| Formula | Space group | Theory | Remark | ΔHf [eV/atom] | expt. |
|---|---|---|---|---|---|
| Ag-Au-Pt compound AgAu₂Pt | F-43m | DFT-PBEsol | - | 0.06 | - |
| Mg₂GeTiO₆ | Cc | DFT (LDA) | doubtful: it includes the strain energy of another functional's geometry | -2.78 | - |
| magnesium cadmium zinc telluride (Mg₃Cd₂Zn₃Te₈) | Cmm2 | PET-OMat-S (machine-learned potential) | - | -0.62 | - |
| BaFe2HfO6 | P4/mmm | PW91 | doubtful: it includes the strain energy of another functional's geometry | -2.04 | - |
| InGaAl2O6 | R3 | MACE-MPA-0+D3(BJ) (machine-learned potential) | - | -2.55 | - |
| Ca2BiTaO6 | I4/m | DFT-PBEsol | doubtful: it includes the strain energy of another functional's geometry | -2.53 | - |
| Ir-Cu compound IrCu₂ | I4/mmm | DFT-r2SCAN | doubtful: it includes the strain energy of another functional's geometry | 0.14 | - |
| Au-Ag-In compound AuAgIn | F-43m | DFT-PBEsol | - | -0.07 | - |
| Ti2Pt2GeSi | R3m | optB88-vdW | doubtful: it includes the strain energy of another functional's geometry | -0.89 | - |
| Ti-Al-Nb-Co compound TiAl₂NbCo₈ | P3m1 | DFT-PBEsol | - | -0.32 | - |
| cubic RbGeI₃ | - | DFT-r2SCAN | - | -0.98 | - |
| CsTlTiCl6 | P3m1 | DFT-PBEsol | - | -1.64 | - |
| GeSi2O6 | C2 | SCAN | doubtful: it includes the strain energy of another functional's geometry | -2.63 | - |
| tantalum oxide (Ta₂O₅) | Pmmn | DFT (LDA) | - | -3.16 | Ta2O5 (β): formation enthalpy -489 kcal/mol (powder, 298.15 K, combustion bomb calorimetry) |
| ruthenium palladium nickel silicide (Ru₂PdNiSi₄) | Pm | DFT-PBEsol | - | -0.64 | - |
| In₂GeSiO₇ | Cm | DFT-PBE | - | -1.90 | - |